* ordered Hg0.2Zn0.8S0.4Te0.6 in R3m: Stillinger-Weber (force field) bulk modulus 80 GPa
* Nb5W2 in R-3m, lattice parameters set to V5W2 values: PET-MAD-S 1.6 (machine-learned potential) bulk modulus 403 GPa
* ordered In0.8Ga0.2Sb0.4As0.6 in Cm: PET-OMAD-S (machine-learned potential) bulk modulus 49 GPa
* Ag2Ge3 in P63/mmc: r2SCAN (remark: doubtful: it relaxed to a cell whose proportions differ from the given one's by over 8%) bulk modulus 70 GPa
* Al3BNAs3 in Cm: PET-MAD-S 1.6 (machine-learned potential) bulk modulus 90 GPa
* yttrium titanium tantalate in P-31c: SevenNet-l3i5 (machine-learned potential) bulk modulus 151 GPa
* SrCd2Pt in Cmcm: PBEsol bulk modulus 58 GPa
* LiLuF4 in P2/c: PBEsol bulk modulus 91 GPa [measured: LiLuF4 (tetragonal I4_1/a, I41/a): bulk modulus 85 GPa (Birch-Murnaghan fit to experimental P-V data)]
* ZrTa3C3Si in R3m: MACE-MPA-0 (machine-learned potential) bulk modulus 226 GPa
* Ca2MnCl6 in R-3: r²SCAN+rVV10 bulk modulus 20 GPa
* Sc2TiIn in P4/mmm: HSE06 bulk modulus 78 GPa
* VTa8 in I4/mmm: PBEsol bulk modulus 205 GPa